Computed values

| Compound | Case | Method | Nb-Br internuclear distance for the bond broken in going from reactants to products [Å] | Bond order (Mayer) of the Nb–Br bond broken on going from reactants to products | Al-N internuclear distance for the bond broken in going from reactants to products [Å] | Bond order (Mayer) of the Al–N bond broken on going from reactants to products | Nb–N distance (bond formed in the reaction) [Å] | Mayer bond order of the Nb–N bond formed in the reaction |
|---|---|---|---|---|---|---|---|---|
| the transition state of the gas-phase ligand exchange NbBr5 + Al(N(CH3)2)3 → Nb(N(CH3)2)Br4 + Al(N(CH3)2)2Br | singlet path, step 2 of 2 | ωB97X-D3(BJ) | 2.72 | 0.73 | 1.97 | 0.53 | 2.14 | 0.71 |